Computed values

Crystal, Space group, Case, Theory, Remark, Result
NbGe, "P2_13, no. 198", "(0 0 1) surface plane, 10.2 Å film", r²SCAN+SOC, -, work function 4.1 eV
Ta3Nb2TiC6, "P1, no. 1", "neutral C_i center, 24-atom cell", HSE06 hybrid DFT, -, density of states within about 0.4 eV of the Fermi level 0.250 states/eV per atom
Ta2MoZn, "P4/mmm, no. 123", "neutral Va_Zn center, 32-atom cell", vdW-DF2, -, density of states within about 0.4 eV of the Fermi level 0.576 states/eV per atom
Hf7ZrC3N5, "P3m1, no. 156", -, HSE06 hybrid DFT, -, density of states within about 0.4 eV of the Fermi level 0.210 states/eV per atom
BaTeI, C2/m, "neutral I-on-Te antisite, 30-atom cell, from the pure elements", r²SCAN+SOC, doubtful: it includes the strain energy of another functional's geometry, formation energy -0.3 eV
Ba3Au, -, "(11-20) film, about 14 Å thick, with Ag for the outermost Au", BEEF-vdW, -, density of states within about 0.2 eV of the Fermi level 1.300 states/eV per atom
ScRh4Ga3, Pmmm, "neutral Rh vacancy (next to 4 Ga and 4 Sc), 32-atom cell, from the pure elements", r2SCAN meta-GGA, -, formation energy 1.7 eV
Rb4NiO4, "C2/m, no. 12", "neutral Va_Rb center (6-fold site), 36-atom cell", GGA-PBEsol, -, mean outward shift of the defect site's first shell of neighbours 0.208 Å; largest shift of a host atom 0.762 Å
Fe15Pd, "Pm-3m, no. 221", "neutral Pd_Fe center (site 1 of 4), 32-atom cell, Fe-rich", DFT-LDA, -, formation energy 0.4 eV
Rb2OsO4, "I-42m, no. 121", "(1 0 1) surface plane, 15.2 Å film", MACE-MPA-0 (machine-learned potential), -, surface energy 0.2 J/m2
FeNiCu2, "P4mm, no. 99", "(1 1 0) surface plane, 5.3 Å film", GGA-PBEsol, -, surface energy 2.2 J/m2
Cs2MoF6, "P-3m1, no. 164", "K_Cs center, 1 in 6", r2SCAN meta-GGA, -, lattice constant a 6.249 Å; lattice constant c 4.972 Å; mean distance from the doped site to its 12 nearest neighbours 3.098 Å; change in volume per atom -1.644 %
SrI4, "P-1, no. 2", "neutral I_i center, 30-atom cell, I-rich", mBEEF, doubtful: it includes the strain energy of another functional's geometry, formation energy 1.1 eV
MoRuGe, P-6m2, -, GGA-PBEsol, -, lowest optical phonon at the zone centre (negative if imaginary) 99.45 cm⁻¹
SrPt2In3, "Cmcm, no. 63", "(1 1 0) surface plane, 13.5 Å film", HSE06 hybrid DFT, -, computed band gap 0.0 eV
CaWO4, "I4_1/amd, no. 141", -, HISS, -, computed band gap 6.9 eV
ordered Hf0.5Zr0.5Se1.5Te0.5, "C2/m, no. 12", "neutral Hf_Zr center (next to 6 Se), 36-atom cell, from the pure elements", r²SCAN+D3(BJ)-ATM, -, formation energy 0.1 eV
Tl2CrF6, "P-3m1, no. 164", -, CHGNet 0.3.0 (machine-learned potential), without LO-TO splitting, highest zone-center phonon 470 cm-1
LaPdGe2Si, "I4mm, no. 107", "(1 0 0) surface plane, 4.4 Å film", rev-vdW-DF2, doubtful, density of states within about 0.2 eV of the Fermi level 0.516 states/eV per atom
Si4C3Sn, R3m, -, PET-OMat-S (machine-learned potential), without LO-TO splitting, highest zone-center phonon 787 cm-1
Sr2Au3Ga, Pmm2, "neutral Au-on-Ga antisite, 24-atom cell", r²SCAN+SOC, -, density of states within about 0.4 eV of the Fermi level 0.477 states/eV per atom
Rh5Ni4, "I4/mmm, no. 139", -, PBEsol+DMFT, -, largest lasting moment of a d shell in the paramagnet 0.218 μB; largest instantaneous moment of a d shell 1.286 μB; mass enhancement of the quasiparticles 1.529
Ta4VMo, -, "(110) film, about 9 Å thick, with Cr for the outermost V", r2SCAN meta-GGA, -, work function 4.7 eV
Mn3Ir, "Pm-3m, no. 221", -, MACE-MPA-0 (machine-learned potential), -, formation energy -0.2 eV/atom